First-principles data

Si_2O≡Si dangling bond near the Si(001)/SiO₂ interface, 1.2 Å into the Si from interface 1, total charge 0, reaction: Si• + NH3 → Si-NH2 + H
functional: RPBE
remark: one path at one site in one model; the released atom ends up bonded, not free; an end point may not be fully relaxed; more than one step, with one saddle converged; not checked against measurements
energy of the transition state with respect to the neutral dangling bond plus free NH₃: 0.99 eV

As_2O≡Ga• centre near the interface of Al₂O₃ on Ga-terminated GaAs(001), 0.5 Å into the GaAs from interface 2, the lower cation-terminated (001) face of GaAs against Al2O3, total charge 0, reaction: Ga• + NH3 → Ga-NH2 + H
functional: HSE06
remark: one path at one site in one model; the released atom ends up bonded, not free; not checked against measurements
energy of the transition state with respect to the neutral dangling bond plus free NH₃: 1.34 eV
energy change from the isolated neutral dangling bond and gaseous NH₃ to the final state: 0.91 eV

Si dangling bond (three Si back-bonds) near the interface of SiO₂ on Si₀.₇₅Ge₀.₂₅(001) coherently strained to Si, 0.8 Å into the Si0.75Ge0.25 from interface 2, total charge 0, reaction: Si• + NH3 → Si-NH2 + H
functional: r²SCAN+rVV10
remark: one path at one site in one model; the bonds that change differ from those named; the released atom ends up bonded, not free; not checked against measurements
energy of the transition state with respect to the neutral dangling bond plus free NH₃: 0.92 eV

Si₂N₂O on a Si(001) substrate, Si dangling bond (backed by three Si, a centre of the Pb family) near the interface, 0.8 Å into the Si from interface 1, total charge 0, reaction: Si• + NH3 → Si-NH2 + H
functional: r²SCAN+rVV10
remark: one path at one site in one model; the released atom ends up bonded, not free; the bonds that change differ from those named; not checked against measurements
energy of the transition state with respect to the neutral dangling bond plus free NH₃: 1.06 eV